r2SCAN molecular dynamics predicts that one impact of a neutral 25 eV F atom on 1L-MoS2 (incidence along the surface normal, impact parameters of 1.44 Å and 1.89 Å with respect to two first-layer S atoms, surface temperature 0 K, depth counted downward from the top host atom) (remark: one trajectory, not a mean) has a kinetic energy carried by the projectile 25.6 fs into the trajectory of 17.26 eV, a kinetic energy carried by the projectile 34.8 fs into the trajectory of 16.83 eV, a kinetic energy carried by the projectile 45.3 fs into the trajectory of 13.60 eV, a kinetic energy carried by the projectile 60.6 fs into the trajectory of 15.28 eV and a kinetic energy carried by the projectile 70.8 fs into the trajectory of 14.86 eV.
transition-state theory on rev-vdW-DF2//r2SCAN+rVV10 predicts that the etch step (*Si)2Si(OH)2 + H2O(g) + H2O(g) → (*Si)Si(OH)3 + *SiH + H2O(g) (H2O breaking the Si-Si back bond, with a second H2O as the proton's relay; once the site has reacted with 1 H2O) on hydrogen-passivated Si0.5Ge0.5(100)-2×1 surface with a single H bonded to every dimer atom (Si site with initial bond lengths Si–O 1.64 and 1.65 Å, Si–Si 2.36 and 2.36 Å, cleavage of the 2.36 Å bond, 1.22 nm² surface cell) (remark: r2SCAN+rVV10 missed its lab check on barriers; one random arrangement of the alloy) has a log10 of the rate constant in s⁻¹ for reaction from the adsorbed state at 25 °C of -13.2, a log10 of the rate constant in s⁻¹ for reaction from the adsorbed state at 250 °C of -2.8 and a log10 of the rate constant in s⁻¹ for reaction from the adsorbed state at 600 °C of 2.6.
PBE0-D3(BJ)/SMD//B3LYP-D4 predicts that the aqueous hydrolysis of the silicon model compound Si(SiH3)(OH)2-SiH3 at the Si-Si bond (+4 explicit H2O, pure H2O, direct, no adduct) (remark: this method missed its lab check) has an effective activation Gibbs energy at 25 °C (maximum rise above the lowest preceding minimum, reactants included) of 84.2 kJ/mol and a log10 of the reaction rate per bond in 1/s from the Eyring equation for pure water at 25 °C of -2.0.
r2SCAN-D4//ωB97X-D3(BJ) predicts that the gas-phase protolysis Si(CH3)3(N(CH3)2) + CH3C(O)OH → Si(CH3)2(N(CH3)2)(OC(CH3)(O)) + CH4 (remark: the same calculation in ωB97M-V missed its lab check on activation energies) has a singlet TS enthalpy relative to isolated reactants (T = 298 K) of 131.3 kJ/mol.